Ga2In2SSe3 (#156) by r2SCAN+D3(BJ) -> heat of formation -0.66 eV/atom
ZnIn2Se4 (Aem2) by TPSS (remark: doubtful: it includes the strain energy of another functional's geometry) -> heat of formation -0.58 eV/atom
GeHf3O8 (#8) by MACE-MPA-0+D3(BJ) (machine-learned potential) -> heat of formation -3.18 eV/atom
Ba2O6SnZr (#123) by DFT (r2SCAN) -> heat of formation -3.09 eV/atom
Pb2ZrTiO6 (P4mm) by rSCAN (remark: doubtful: it includes the strain energy of another functional's geometry) -> heat of formation -2.70 eV/atom
gold(III) oxide (#43) by WC (remark: doubtful: it includes the strain energy of another functional's geometry) -> heat of formation -0.08 eV/atom [measured: formation enthalpy -3 kcal/mol]
MgO5Zn4 (#156), P3m1 ordering, 10% unlike pairs by MACE-MPA-0 (machine-learned potential) -> heat of formation -1.81 eV/atom
As3GaIn2 (#119) by PBEsol+D3 -> heat of formation -0.23 eV/atom